Computed values

formula, case, theory, remark, calculated band center of the majority-spin Be p states within the gap relative to E_VBM [eV], calculated bottom of the majority-spin beryllium p level in the gap above the valence band edge [eV], "calculated top of the majority-spin Be p impurity band in the band gap, measured from the valence band maximum [eV]", fractional occupation of the in-gap Be p level in the majority spin channel [%], percentage of the majority-spin Be p in-gap level residing on the Be atom [%]
4H-SiC (P63mc) with Be on 1.56% of the C sites (7.6×10²⁰ cm⁻³), "periodic array of neutral dopants, site beside 4 Si (quasi-cubic), at the undoped r2SCAN lattice, site symmetry 3m, no spin-orbit coupling", TASK on r2SCAN geometries, "not checked against measurements; another form is close in energy, and other methods may prefer it; the valence band edge is ill-defined", 0.60, 0.48, 0.71, 100, 27